Calculated properties

* rutile GeO2 (P42/mnm), (100) surface, 11.1 Å film: HSE06@PBE ionization energy 9.73 eV
* Sc2Te3 (Fddd), (001) surface, 6.1 Å film: PBEsol ionization energy 4.75 eV